Formula, System, Method, IAO charge on Au [e], Mean intrinsic atomic orbital charge per pyrazole ligand [e], Most positive IAO partial charge among the hydrogen atoms [e]
[Au(C₃H₄N₂)₂]⁺(aq), "linear, singlet, ligand bound by 2 ring N, protonated at ring N ×2; ligand, in any protonation state: pyrazole", ωB97M-V/SMD//B3LYP-D4 with no outer waters, 0.51, 0.25, 0.383